DFT results

We ran r2SCAN+rVV10 on tetragonal MgIn₂Te₄ (No. 82) and found that its volume is 35.2 Å³ per atom. When CuPt-ordered InGaAs₂ is calculated with r2SCAN+rVV10, the volume is 25.3 Å³ per atom. We ran r2SCAN+rVV10 on LiGdHg16Be2Se20 (P1) (remark: the magnetic order is undecided) and found that its net moment is 0.17 μB per atom. We ran PET-MAD, in a cluster expansion on structures that the potential relaxed and DFT didn't on trigonal YAu₃Zn₂ (No. 164) (pair: Au Zn) and found that its disordering temperature by a learned potential's cluster expansion is 1200 K, its temperature of full disorder by a learned potential's cluster expansion is 1320 K, its share of antisites at 1000 K by a learned potential's cluster expansion is 12.4 % and its ordering energy by a learned potential's cluster expansion is 58 meV per atom. We ran DFT (r2SCAN) on monoclinic Y₂ScHf₂Ge₄ (No. 14) and found that its mean energy of a set of vacancies is 2.21 eV. We ran DFT (r2SCAN) on tetragonal Pb₄LaTe₅ (No. 139) and found that its density is 7.57 g/cm³, its energy above competing phases is 74 meV/atom, its cohesive energy is 3.41 eV/atom and its states at Fermi level is 0.47 per eV per atom. We ran DFT (r2SCAN) on tetragonal TaGeSi (No. 129) and found that its shear modulus is 121 GPa and its Young's modulus is 294 GPa. We ran hybrid DFT (HSE06) on tetragonal AgGa₅S₈ (No. 81) and found that its computed band gap is 2.23 eV. When LiCuAl2Ge4N8 (P1) is calculated with DFT (r2SCAN), the volume is 10.8 Å³ per atom. When triclinic Lu₄Sc₄GaAl₇O₂₄ (No. 2) is calculated with HSE06, of the electrons alone, at long wavelengths, the refractive index is 1.955 and the birefringence is 0.039. We ran DFT (r2SCAN) on a (331)-oriented surface of cubic LiTiPd₂ (No. 225) and found that its work function is 3.90 eV. We ran DFT (r2SCAN) on hexagonal Ge₃Si₉N₁₆ (No. 174) and found that its volume is 10.8 Å³ per atom. When a (100)-oriented surface of tetragonal NbVCo₂Si₂ (No. 115) (treated as non-magnetic) is calculated with DFT (r2SCAN) (remark: may be polar), the surface energy is 2.84 J/m². We ran hybrid DFT (HSE06) on orthorhombic Bi₂O₃ (No. 62) and found that its computed least direct gap is 3.85 eV. In the lab, Bi2O3 (β, tetragonal, P-421c) shows a band gap of 2.58 eV. We ran DFT (r2SCAN) on rhombohedral TlScInO₂ (No. 166) and found that its volume is 17.9 Å³ per atom. We ran r2SCAN+rVV10 on monoclinic Cs₂HgSnSe₄ (No. 13) and found that its density is 5.17 g/cm³, its energy above competing phases is 23 meV/atom and its cohesive energy is 2.95 eV/atom.